{"formula": "4H-carborundum", "case": "aluminum in an interstitial position (Al_i), 4H phase, in the +3 charge state", "xc": "PBEsol (partly with r²SCAN force constants) + T-matrix", "remark": "not checked against measurements; the defect's scattering is probably a little low; a charged defect's resonance can depend on the cell's size", "lowest frequency of resonant phonon scattering, identified from phase shifts, sharp or broad [THz]": 8.3}